First-principles data

[r2SCAN ΔSCF on r2SCAN+rVV10 geometries] C-type (bixbyite) In2O3(111) without adsorbates, F atom (bonded to 3 In of the surface) of reacted WF6 (split into F5W (on In and O) and F (on In)), surface coverage 0.56 nm⁻² (remark: not checked against measurements; other products may be lower): F 1s core-level shift (CLS) from the line of F bound to W in gas-phase WF6 = -3.76 eV, initial-state component of the F 1s binding energy shift with respect to F bound to W in gaseous WF6 = -2.18 eV, final-state component ΔE_final of the F 1s shift from F bonded to W in WF6 gas = -1.58 eV